Formula	Space group	System	Method	Remark	Result
TiTa2Ge2Si4	C2	neutral Ta vacancy, 27-atom cell	DFT-PBEsol	-	average DOS within approximately ±0.4 eV of the Fermi level 0.345 states/eV per atom
HfTi2N3	P-3m1	Zr substituting for Hf, 25% Zr	DFT-r2SCAN	doubtful: the k-mesh, or the interpolation on it, may be too coarse	average DOS within approximately ±0.4 eV of the Fermi level 0.373 states/eV per atom
Nb2ZrSnO8	I-42m	-	DFT-PBEsol	-	average DOS within approximately ±0.4 eV of the Fermi level 0.413 states/eV per atom
trigonal Si₃CSn₂	P3m1	indium at the silicon position (In_Si) (next to 1 Si and 3 Sn), 1/12 substitution	DFT-PBEsol	-	average DOS within approximately ±0.4 eV of the Fermi level 0.233 states/eV per atom
triclinic niobium selenide (Nb₂Se₃)	P-1	-	DFT-r2SCAN	-	average DOS within approximately ±0.4 eV of the Fermi level 0.448 states/eV per atom
monoclinic ordered Hf₀.₂Zr₀.₄Ti₀.₄N	Cm	oxygen at the nitrogen position (O_N) (next to 1 Hf, 1 Ti and 4 Zr), 1/15 substitution	DFT-PBEsol	-	average DOS within approximately ±0.4 eV of the Fermi level 0.375 states/eV per atom
orthorhombic CuAl₂ (copper dialuminide)	Cmmm	neutral aluminum on the copper site (Al_Cu), 36-atom simulation cell	DFT-PBEsol	-	average DOS within approximately ±0.4 eV of the Fermi level 0.346 states/eV per atom
orthorhombic tungsten vanadium sulfide (WVS₄)	Amm2	neutral sulfur on the tungsten site (S_W), 24-atom supercell at -3% (10-10) epitaxial strain	PBE+D3(BJ)	-	average DOS within approximately ±0.4 eV of the Fermi level 0.474 states/eV per atom; spin polarisation near the Fermi level -9.39 %; highest spin moment of any atom 0.403 μB
CoNi3Si4	R3	-	DFT-PBEsol	doubtful: the average over energy may be far from the value at the Fermi level itself, and can even change the other way	average DOS within approximately ±0.4 eV of the Fermi level 0.345 states/eV per atom
hexagonal ordered W₀.₅Mo₀.₅Co₃	P-6m2	nickel at the cobalt position (Ni_Co) (site 1 of 2), dopant: Ni, 16.7%	DFT (LDA)	-	average DOS within approximately ±0.4 eV of the Fermi level 0.962 states/eV per atom; total spin moment per cell 0.009 μB; highest spin moment of any atom 0.004 μB
R8 germanium	-	aluminum at a substitutional site (Al_Ge) (site 1 of 2), 1/32 substitution	DFT-PBEsol	-	average DOS within approximately ±0.4 eV of the Fermi level 0.156 states/eV per atom
hexagonal Cu₂SnBi intermetallic	P-6m2	cadmium at the tin position (Cd_Sn), 1/8 substitution	DFT-PBE	-	average DOS within approximately ±0.4 eV of the Fermi level 0.407 states/eV per atom